Hf₀.₅Zr₀.₅O₂:Sn (Pca2₁, Sn on 6.25% of cation sites), (001) film at -2% biaxial strain, one quasi-random Hf15Zr15Sn2O64 cell, single domain, axis 1 the long one and 3 along the polarization as counted from fluorite by DFT-LDA (remark: not checked against measurements) → piezoelectric charge constant d33,f of a clamped film, perpendicular to the film plane -2.70 pm/V
reaction HCOOH* → HCO* + OH* on Ru(0001) precovered with 1.9 (EtCp) per nm², 1.59 nm² cell by r2SCAN+rVV10//rev-vdW-DF2 (remark: the same calculation in rev-vdW-DF2 missed its lab check on clean surfaces' barriers; the clean surface's cell may differ in width) → ΔΔE_TS (covered − clean, each vs. gas phase) 0.09 eV
ZnO (P63mc) with Ti on 2.08% of the Zn sites (8.8×10²⁰ cm⁻³), periodic array of neutral dopants, at the undoped r2SCAN lattice, no spin-orbit coupling by LAK on r2SCAN geometries (remark: not checked against measurements) → scattering potential of the dopant for conduction electrons (product of cell volume and r.m.s. matrix element, wave vector change 0.60 Å⁻¹, 1.05 eV from the band edge) 19 eV Å³
gaseous Ru(CO)3(CNMe), name: tricarbonyl(methyl isocyanide)ruthenium by binary-encounter-Bethe (BEB) theory on Hartree-Fock orbitals with an ωB97M-V threshold (remark: not checked against measurements; Hartree-Fock's electronic state may differ from DFT's) → 50 eV total electron ionisation (EI) cross-section 17.4 Å², 70 eV total electron ionisation (EI) cross-section 19.1 Å², 100 eV total electron ionisation (EI) cross-section 19.3 Å², 200 eV total electron ionisation (EI) cross-section 16.2 Å², 500 eV total electron ionisation (EI) cross-section 9.92 Å², 1000 eV total electron ionisation (EI) cross-section 6.13 Å²
a free-standing (100) film of 4 cation layers cut from α-PbO2-type (Pbcn) TiO2, indexed on a 4.5 × 5.5 × 4.9 Å cell, bare by PBEsol on r2SCAN+rVV10 geometries (remark: not checked against measurements; these methods wrongly put other TiO2 phases below rutile) → energy relative to bulk rutile (P42/mnm) 517.0 meV per cation, E_bulk(parent crystal) − E_bulk(rutile, P42/mnm) -23.0 meV per cation
cyclo[C(CH2CH3)CH2CH2CH2CH] adsorbed on Ir(211) by rev-vdW-DF2 (remark: this method missed its lab check on binding energies) → G_ads (harmonic), 10 Pa, 200 °C -1.01 eV, G_ads (harmonic), 10 Pa, 300 °C -0.73 eV, G_ads (harmonic), 10 Pa, 400 °C -0.44 eV
wurtzite ZnO (P63mc), Cu on Zn's site next to N on O's site, charge 0, spin 1, about C1 symmetry, nucleus: O with 3 Zn at 1.96 to 1.97 Å and 1 Cu at 2.02 Å, 2.02 Å from the atom with the most spin, mean of 2 alike by r2SCAN on HSE06 geometries → ¹⁷O NQCC -0.62 MHz, Voronoi spin population of the atom 0.071 electrons
diamond cubic silicon (No. 227), (C_Si + As_Si) complex, net spin 1 μB at charge 0 and 0 μB at charge -1 by DD-r2SCAN + one-dimensional multiphonon theory with HSE06 coupling (remark: the pair isn't bound at some charges; such values missed their lab check badly, and real capture can be far faster) → electron capture cross section by direct multiphonon emission at 300 K for the defect in charge state 0 9.8e-15 cm²
aqueous cleavage of the Si-C bond of Si(OH)3-CH=CH2 (a cluster model of a low-k film, as made or after a plasma) by water, 3 further explicit waters, in pure water, direct path with no adduct by ωB97M-V/SMD//B3LYP-D4 (remark: this method missed its lab check) → electronic energy of the reactant complex relative to the isolated reactants -40.5 kJ/mol, electronic energy of the transition state relative to the separated reactants (Si-O forms, Si-C breaks and 4 H transfers) 119.1 kJ/mol, product complex (PC) electronic energy relative to infinitely separated reactants -122.4 kJ/mol
tetragonal BaTiO3 (P4mm), K on Ba's site by r2SCAN meta-GGA (remark: the perfect host is probably unstable at 0 K; this charge state isn't settled) → distance between K and its nearest neighbor O in the +1 charge state 2.51 Å, K displacement from the ideal lattice site, charge state +1 0.15 Å
baddeleyite-type hafnium oxide, Irᵢ center, net spin 1 μB at charge 0 and 0 μB at charge -1, in a metastable form at charge 0 by HISS (remark: one charge is never the lowest (negative U); this method missed its lab check) → charge-state transition level (-/0) referenced to the VBM 4.17 eV, charge-state transition level (-/0) under the CBM 2.41 eV
beta-silicon nitride (No. 176), Os_Si center, net spin 1 μB at charge +1 and 0 μB at charge 0 by r2SCAN meta-GGA (remark: such barriers missed their lab check, and real ones can be far lower) → classical barrier for hole capture at charge state 0 (configuration-coordinate diagram) 0.09 eV, Marcus hole-capture barrier, q = 0 0.08 eV
HexSH adsorbed on bare monoclinic WO3(001), coverage 0.92 per nm², intact by r2SCAN+rVV10 → E_def,surf 0.21 eV, distortion energy of the adsorbate, E_dist,ads 0.09 eV, adsorbate-surface interaction energy E_int at the adsorbed geometry -1.72 eV, nonlocal dispersion component of E_ads -0.61 eV
gas-phase reaction SnMe3(CF3) → SnMe2(CF3) + Me by CCSD(T)//PBE0-D3(BJ) → enthalpy of bond dissociation at 298 K 296.6 kJ/mol
aqueous reaction Si(NHSiH₃)(NH₂)₂-NHSiH₃ + OH⁻ (Si–N scission, SiN_x cluster model), 3 further explicit waters, etchant at 1 mol/L, associative path by r2SCAN-D4/SMD//B3LYP-D4 (remark: this method missed its lab check; in ωB97M-V/SMD it lies below a neighboring minimum, so is no barrier from that side) → free energy of the third transition state (Si-N bond breaking) with respect to the isolated reactants at 25 °C 47.9 kJ/mol
amorphous Ta2O5 with 4.7 OH per nm², reaction O-H* + Ru(dmpd)2 → O-Ru(dmpd)* + Hdmpd (Ru(dmpd)2 = bis(2,4-dimethylpentadienyl)ruthenium), 1.27 nm² cell by optB88-vdW//r2SCAN+rVV10 (remark: r2SCAN+rVV10 missed its lab check on barriers; a higher saddle may lie on the way; one patch of a glass that a learned potential made; the slab has a lower form) → activation energy from the adsorbed state 0.48 eV, transition-state energy relative to the separated reactants -1.03 eV
gas-phase dissociative electron attachment e⁻ + Nb(OEt)3 → Nb(OEt)2 + OEt⁻ by r2SCAN-D4//ωB97X-D3(BJ) (remark: not checked against measurements) → thermochemical onset at 0 K 2.30 eV
hydroxylated monoclinic ZrO₂(-111) surface (4.5 bridging OH/nm²), surface O atom (bonded to 2 H and Zr; donating an H bond to O, donating an H bond to S; 0.6 Å above the adsorbate-free surface's top heavy atom) beside reacted H2S (split into SH (on Zr) and H (on O)), coverage 0.75 per nm² by PBEsol ΔSCF on r2SCAN+rVV10 geometries (remark: its lab check passed, but had no case like this; other products may be lower) → binding energy Eb of the oxygen 1s level with respect to the vacuum level of the surface without adsorbates (calibrated to one measured line) 537.74 eV, XPS chemical shift of O 1s from the substrate component 2.91 eV
slab model of the tetragonal Hf₀.₅Zr₀.₅O₂ (100) surface (P42/nmc, free-standing, 8 cation layers), indexed on a 3.6 × 3.6 × 5.2 Å cell, Hf and Zr in alternate planes, at +1.5% biaxial strain, bare by HSE06 on r2SCAN+rVV10 geometries (remark: not checked against measurements) → energy of the equally strained parent crystal relative to the unstrained bulk monoclinic (P21/c) phase 136.4 meV per cation
isolated neutral He–Ti diatomic system, lowest electronic state found, classical scattering by the repulsive part of the potential, by centre-of-mass energy by scalar-relativistic PBE0 (remark: not checked against measurements) → σMT(E = 100 eV) 1.24 Å², σMT(E = 300 eV) 0.575 Å², σMT(E = 1000 eV) 0.215 Å², σMT(E = 3000 eV) 0.0674 Å²
gas-phase reaction AlH2(NEtMe) → AlH(NEtMe) + H by ωB97M-V//PBE0-D3(BJ) (remark: not checked against measurements) → enthalpy of bond dissociation at 298 K 367.3 kJ/mol, Gibbs free energy of reaction at 298 K and 1 bar 335 kJ/mol, Gibbs free energy of reaction at 500 K and 1 bar 312 kJ/mol, Gibbs free energy of reaction at 700 K and 1 bar 289 kJ/mol
gas-phase reaction TaF5(CO) → TaF5 + CO by PBE0-D3(BJ) (remark: not checked against measurements) → enthalpy of bond dissociation at 298 K 35.3 kJ/mol, entropy of reaction, ΔS_rxn (T = 298 K, P = 1 bar) 138 J/(mol K)
a single Al adatom at an A step (with a square microfacet), with Ge in every second site of its edge, of Al(111) by GGA-PBEsol (remark: the same calculation in r2SCAN+rVV10 missed its lab check on barriers; the adatom is metastable, as it's lower once it enters or rearranges the surface; the added element's arrangement is assumed) → upper-terrace diffusion barrier (hopping) 0.045 eV, diffusion barrier for hopping along the lower step edge 0.385 eV, step-down diffusion barrier via the hopping mechanism, relative to the upper-edge site 0.393 eV, excess energy of the hop-down transition state over the terrace-hop transition state 0.349 eV, energy barrier for an adatom at the upper step edge to descend by exchange with a step-edge atom 0.135 eV, Schwoebel barrier for exchange at the step edge (descent saddle less terrace saddle) 0.090 eV
tetragonal (P42/nmc) HfO₂:Sm with Sm at a cation-site fraction of 12.5% and compensating V_O at an O-site fraction of 3.12%, stress-free, one quasi-random Hf28Sm4O62 cell by GGA-PBEsol (remark: the same calculation in r2SCAN+rVV10 missed its lab check; the tetragonal cell is distorted, and is tetragonal only on average; nearer to cubic than to tetragonal) → energy relative to the polar o-phase (Pca2_1) -15.6 meV per formula unit